With rev-vdW-DF2, we obtain for MoO2Cl/Mo(321) a nearest-neighbor distance from adsorbate Mo to surface Mo of 2.49 Å, a nearest surface Mo distance from adsorbate Cl of 2.55 Å, a nearest surface Mo distance from adsorbate O of 1.99 Å, a d(Mo–Cl) in the adsorbate of 2.48 Å and a maximum Mo–O bond distance in the adsorbate of 2.07 Å.

With rev-vdW-DF2, we obtain for MoBr2 adsorbed on the Mo/N-terminated (001) surface of β-Mo2N a nearest-neighbor distance from adsorbate Mo to surface Mo of 2.27 Å, a nearest surface Mo distance from adsorbate Br of 2.66 Å and a maximum Mo–Br bond distance in the adsorbate of 2.54 Å.